Calculated properties

r2SCAN gives the (110) surface of YScAuAg (#216) (9.8 Å thick film) an average nearest-neighbor distance ⟨dNN⟩ of 2.841 Å, a distance between the top and bottom atomic planes of the slab of 8.031 Å and a minimum nearest-neighbour distance of 2.796 Å.

r2SCAN predicts that Ba2SrSnTe4 (Amm2) has a volume of 40.5 Å³ per atom.

PBEsol gives ordered Li₂TlAlSe₀.₅S₃.₅ (#1) a directional harmonic mean hole mass ⟨1/mh*⟩⁻¹ of 0.655 m₀ and a ΔE_mix vs. I-4 Li₂TlAlSe₄ and I-4 Li₂TlAlS₄ of 1.346 meV/atom.

HSE06 predicts that the (110) surface of Ba₂MgBi₂ (#36) (9.6 Å thick film) has a γ_surf of 0.63 J/m2.

rev-vdW-DF2 gives SnPtS₂Se₂ (#12) a 50th-percentile optical transition energy of 2.469 eV and a directional harmonic mean hole mass ⟨1/mh*⟩⁻¹ of 0.343 m₀.

DD-RSH-CAM predicts that neutral Hᵢ in Cs₅Nb₂S₄Br₉ (#71) (cell size N_atoms = 40) (remark: doubtful) has a theoretical largest gap near EF of 2.582 eV.

r²SCAN+rVV10 predicts that the (001) surface of Pb2STe (C2/m) (7.2 Å film) has a VBM depth below vacuum of 4.13 eV.

LDA predicts that neutral Br_Mn in RbMnCl₂Br (#140) (cell size N_atoms = 40) has a M_tot per cell of 2 μ_B and a largest single-site spin moment (m_max) of 4.690 μ_B.